compound  symmetry  theory  result
monoclinic NiHg₇OF  C2/m, No. 12  DFT-r2SCAN  theoretical band gap 0.0 eV
tetragonal Ni-Ir compound NiIr₄  I4/mmm, No. 139  DFT-r2SCAN  magnetic moment per atom 0.0 μB per atom